DFT results

D019 Fe3Ga [P63/mmc, no. 194], (0001) surface; r²SCAN; surface energy: 1.9 J/m²
TeO3 [R-3c], (11-20) surface; r²SCAN; surface energy: 1.4 J/m²
hexagonal Cu3P [P63cm, no. 185], (11-21) surface; r2SCAN+rVV10; surface energy: 1.1 J/m²
orthorhombic Zn2CrN3 [Cmc21, no. 36], (010) surface; r²SCAN; surface energy: 1.2 J/m²
hexagonal FeRu [P63/mmc, no. 194], (10-12) surface; r²SCAN; surface energy: 2.4 J/m²
monoclinic Be4Ga2Ge3SiN10 [C2, no. 5], (11-1) surface; r²SCAN (remark: may be polar); surface energy: 2.5 J/m²
triclinic Ag3Mn(NO3)F6 [P1, no. 1], (101) surface, another cut; r²SCAN (remark: may be polar); surface energy: 0.5 J/m²
CoBr2 [Pna21], (001) surface; r²SCAN (remark: may be polar); surface energy: 0.3 J/m²
YMn4C4 [I4/m], (120) surface; r²SCAN; surface energy: 1.8 J/m²
tetragonal TaTcO4 [I41md, no. 109], (310) surface; r²SCAN; surface energy: 1.5 J/m²
orthorhombic TaMn6Pd [Amm2, no. 38], (113) surface; r²SCAN; surface energy: 1.9 J/m²
hexagonal W3OsC2 [P-6m2, no. 187], (10-10) surface; r²SCAN; surface energy: 3.4 J/m²
orthorhombic Li4Fe3CoAs4 [Pban, no. 50], (001) surface; r²SCAN; surface energy: 0.4 J/m²
Nb4GaC3 [P63/mmc], (20-21) surface; r²SCAN; surface energy: 2.4 J/m²
Ti2ON2 [P1], (111) surface; r²SCAN; surface energy: 1.2 J/m²
monoclinic NbVS6 [Pm, no. 6], (001) surface; r2SCAN+rVV10; surface energy: 0.2 J/m²
4H-Ge, (21-30) surface; r²SCAN; surface energy: 1.2 J/m² [measured: Ge (Fd-3m): surface energy 1.06 J/m² ({111} implied)]
orthorhombic Nb3Fe10Ga7 [Immm, no. 71], (010) surface; r²SCAN; surface energy: 1.6 J/m²
cubic PbPo [Fm-3m, no. 225], (311) surface; r2SCAN+rVV10; surface energy: 0.4 J/m²
tetragonal MnFe3PtB4 [P42mc, no. 105], (001) surface; r²SCAN; surface energy: 2.2 J/m²
tetragonal ScFe4Ga8 [I4/mmm, no. 139], (100) surface; r²SCAN; surface energy: 1.1 J/m²
V3CoNi2Si3 [P21/c], (11-1) surface; r²SCAN; surface energy: 2.5 J/m²
orthorhombic Sr2RhO5 [Pna21, no. 33], (010) surface; r²SCAN; surface energy: 0.9 J/m²
LaCoB4 [Pbam], (011) surface; r²SCAN; surface energy: 1.7 J/m²
A15 Nb3Si [Pm-3n, no. 223], (100) surface; r²SCAN; surface energy: 2.3 J/m²
trigonal Sr2Th4H13 [P3m1, no. 156], (01-12) surface; r²SCAN; surface energy: 0.8 J/m²
monoclinic Ca6CoPd8Si3 [C2/m, no. 12], (11-1) surface, no spin; GGA-PBEsol; surface energy: 1.2 J/m²
orthorhombic Sc2Pd3PtGa2 [Pmc21, no. 26], (001) surface; r²SCAN; surface energy: 1.4 J/m²
monoclinic Cs2Ba3Bi4 [P21/c, no. 14], (110) surface; r2SCAN+rVV10 (remark: may be polar); surface energy: 0.5 J/m²
orthorhombic GaSe [Pmn21, no. 31], (031) surface; r2SCAN+rVV10; surface energy: 0.6 J/m²
tetragonal Rb2SCl4 [I4/mmm, no. 139], (112) surface; r2SCAN+rVV10; surface energy: 0.2 J/m²
hexagonal WN2 [P-6m2, no. 187], (0001) surface; r²SCAN; surface energy: 1.6 J/m²